Ti$_2$Sr$_5$N$_6$ (C2/c), (11$\bar{1}$) slab by r²SCAN+rVV10 -> surface energy 0.9 J/m2
ScGe (Cmcm) by phonons alone in PBEsol, at 300 K -> electronic mean free path ℓ at room temperature 8.8 nm
Pd$_9$Nb$_2$Zr (I4/mmm), (107) slab by r2SCAN -> work function φ 4.1 eV
CoNa4O3 (Cc, no. 9) by r²SCAN+U -> ρ 2.85 g/cc, signed distance to the hull of all other phases (positive above) 0 meV atom⁻¹
KScGe2O6 (C2/c) by r2SCAN -> phonon thermal conductivity κ$_{ph}$ in the direction where it is highest, from the Boltzmann equation with r2SCAN at room temperature 6.16 W/(m K)
GaMg$_2$SbN$_4$ (Pc) by r2SCAN -> volume 13 Å^3/atom
Pd$_2$YB$_2$C (I4/mmm), (112) slab by r2SCAN -> work function φ 4.1 eV
Mg2Ga2Te2Se3 (P-3m1), carriers: holes by PBEsol, with HSE06's band energies -> percentage of hole resistivity due to acoustic phonon scattering (rounded to the nearest 5%) 0.00 %, hole density-of-states effective mass (HSE06 bands) 0.56 m0